Lu₂Si₂O₇ (C2/m) by DFT-PBE => E_form -3.16 eV per atom
PtS (P4₂/mmc), +1.5% biaxial strain in (001), no Poisson relaxation by PET-MAD-S 1.6 (machine-learned potential) => E(ε) − E(0) 6.041 meV/atom, average in-plane stress (tensile positive) 3.359 GPa
ilmenite-type MnSnO3 (R-3), +3% biaxial strain in the (0001) plane by DFT (LDA) => net magnetic moment μ 0.00 μ_B/atom
La₄Pt₃O₁₀ (I4/mmm), at the lattice parameters of La₄Ni₃O₁₀ by DFT-r2SCAN => calculated E_g 0.00 eV
Pb₃CGe₂ (P3m1) by DFT (LDA) => minimum optical phonon frequency ω_min at the Γ point (imaginary modes negative) 31.08 cm⁻¹
Na₂AuInP₂ (P4̄m2) by PET-OMAD-S (machine-learned potential) => E_form -0.22 eV per atom
Ti₂CuAl (Pmmm), sheared by +1.5% between the [001] and [100] axes by DFT-PBE => mean nearest-neighbour distance 2.658 angstrom, shortest center-to-vertex distance in the Ti coordination polyhedron 2.633 angstrom, d_max from Ti to its first coordination shell 2.909 angstrom
V₂AlC MAX phase (P6₃/mmc), under uniaxial strain of +3% in the [0001] direction, other dimensions fixed by DFT-r2SCAN => density of states N(E) averaged over approximately E_F ± 0.2 eV 0.562 states/eV per atom, E(ε) − E(0) 11.04 meV/atom, applied uniaxial stress (σ > 0 for tension) 9.658 GPa
Ta₃TiSi₈ (C222), -1.2% strain applied along the [010] axis by DFT (LDA) => density of states N(E) averaged over approximately E_F ± 0.4 eV 0.305 states/eV per atom
MnSnTi₂O₆ (R3) by PET-OMat-S (machine-learned potential) => atomic volume 11.9 Å^3/atom
CuAu-I GaAlAs₂ by DFT-PBE (remark: doubtful: it includes the strain energy of another functional's geometry) => energy per atom referenced to the Pmc21 structure -9.20 meV/atom
La₄O₄SSe (P2/m) by DFT-PBE => E_form -3.20 eV per atom
SrZrO₃ (Amm2) by DFT-PBEsol => mass per unit volume 5.321 g/cc, mean nearest-neighbour distance 2.145 angstrom, lattice parameter a 4.120 angstrom, b 5.826 angstrom, c-axis lattice parameter 5.899 angstrom, average Sr-site bond length (5 nearest neighbors) 2.705 angstrom; vs measured: SrZrO3 (Pnma): density = 5.52 g/cm³ (theoretical (X-ray) density, alternative report)
CuBiTe₂ (R3̄m) by SevenNet-0 (machine-learned potential) => B_0 56 GPa
Ba₃Zr₃In₂C₂ (P4̄m2) by MACE-MPA-0 (machine-learned potential) => E_form 0.11 eV per atom
Mg₂ZrSiO₆ (Pmm2) by PW91 (remark: doubtful) => hole effective mass (harmonic mean over directions) 1.605 mₑ
SnPt2Te6 (P-3m1) by PBE+D3(BJ) => mass per unit volume 9.045 g/cc, mean nearest-neighbour distance 2.805 angstrom, lattice parameter a 4.087 angstrom, c-axis lattice parameter 16.18 angstrom, average Te-site bond length (3 nearest neighbors) 2.807 angstrom
Ir2PtNiSi4 (Pm), -1.2% uniaxial strain along [100] by PET-OMat-S (machine-learned potential) => E(ε) − E(0) 1.444 meV/atom, applied uniaxial stress (σ > 0 for tension) -2.803 GPa
CuGaF₄ (R3̄m) by DFT-PBE => lattice parameter a 3.677 angstrom, c-axis lattice parameter 17.59 angstrom, mass per unit volume 5.062 g/cc, mean nearest-neighbour distance 2.084 angstrom
BaCaTi₂O₆ (P4mm) by DFT-PBE => mass per unit volume 4.765 g/cc, mean nearest-neighbour distance 2.039 angstrom, lattice parameter a 3.916 angstrom, average Ca-site bond length (12 nearest neighbors) 2.796 angstrom
half-Heusler LiMgBi by vdW-DF-cx => B_0 31 GPa
D1a MoNi₄ by DFT-PBEsol => density of states N(E) averaged over approximately E_F ± 0.2 eV 1.018 states/eV per atom
Zn₃CdF₈ (Pm3̄m) by PBE+D3 => atomic volume 11.5 Å^3/atom
SnSi₂O₆ (C2) by PBEsol+D3(BJ) => electron band mass 0.55 mₑ